r²SCAN gives a pair made of C on the N site and Al on the Si site in β-Si3N4 (P63/m, No. 176) (most stable configuration of each charge state) (remark: the pair may not be bound; the supercell may bias an open shell's anisotropy; not checked against measurements) a slope of the formation energy with tensile biaxial strain in the (001) plane (charge -1, Fermi level at the valence band top) of -166 meV/%, a slope of the formation energy with tensile strain under uniaxial stress along [100] (charge -1, Fermi level at the valence band top, minimum over orientations) of -58 meV/% and a slope of the formation energy with tensile strain under uniaxial stress along [100] (charge -1, Fermi level at the valence band top, maximum over orientations) of -35 meV/%.